At the DD-RSH-CAM level, a P atom occupying a Cd lattice site (P_{Cd}) in ordered Mg₀.₇₅Cd₀.₂₅Te (space group P4̄3m) (an ordered alloy) (remark: a charge may not be stable) shows an E_ZPL (hole capture, initial charge 0) of 1.80 eV, a dFC (hole capture, initial charge state 0) of 0.90 eV, a mean phonon energy Eph for capture of a hole by the 0 charge state of 24 meV, a lower limit of the Huang-Rhys parameter for hole capture at q = 0 of 37.8, a classical hole capture barrier (q = 0) of 0.22 eV and a luminescence band maximum for radiative capture of a hole by the defect with charge 0 of 0.90 eV. According to HSE06, a Nb atom occupying an In lattice site (Nb_{In}) in ordered In₀.₂₅Al₀.₇₅P (space group P4̄3m) (an ordered alloy) has a zero-phonon line energy E_ZPL for capture of an electron by the defect with charge +1 of 1.48 eV, a lattice relaxation energy for electron capture by the +1 charge state of 0.18 eV, an average phonon energy ⟨ħω⟩ for electron trapping at a defect of charge +1 of 44 meV, a lower bound on the HR factor for electron capture at charge +1 of 4.0, a classical ΔEb for nonradiative electron capture at charge +1 of 2.40 eV and an Eem (radiative e⁻ capture, initial charge +1) of 1.30 eV. According to r²SCAN with HSE06 band edges, a Cu atom occupying a Ta lattice site (Cu_{Ta}) in LiNbO3-type lithium tantalate (remark: this method missed its lab check on levels) has an E_ZPL (hole capture, initial charge -3) of 2.74 eV, a dFC (hole capture, initial charge state -3) of 0.82 eV, a mean phonon energy Eph for capture of a hole by the -3 charge state of 76 meV, a lower limit of the Huang-Rhys parameter for hole capture at q = -3 of 10.8, a classical hole capture barrier (q = -3) of 1.12 eV and an emission FWHM at room temperature for hole capture in charge state -3 of 0.62 eV. According to r²SCAN with HSE06 band edges + a polaron self-interaction correction, a Bi atom occupying a Mg lattice site (Bi_{Mg}) in ordered Mg₀.₂₅Zn₀.₇₅Se (space group P4̄3m) (an ordered alloy) has an E_ZPL (hole capture, initial charge 0) of 2.08 eV, a dFC (hole capture, initial charge state 0) of 0.75 eV, a mean phonon energy Eph for capture of a hole by the 0 charge state of 13 meV, a lower limit of the Huang-Rhys parameter for hole capture at q = 0 of 57.8, a classical hole capture barrier (q = 0) of 0.58 eV and an emission FWHM at room temperature for hole capture in charge state 0 of 0.47 eV.